Within DFT-HSE06, a defect pair of hydrogen at an interstitial site and an aluminum vacancy in aluminum nitride (AlN) (charge -1, spin 1/2, about Cs symmetry, nucleus: Al with 4 N at 1.87 to 1.90 Å, 1.87 Å from the atom with the most spin) (remark: the isotropic part lacks core polarization) is found to have a principal ²⁷Al hyperfine coupling of smallest magnitude of -25.6 MHz, a principal ²⁷Al hyperfine coupling of second-largest magnitude of -28.8 MHz and a largest-magnitude principal component of A(²⁷Al) of -29.4 MHz.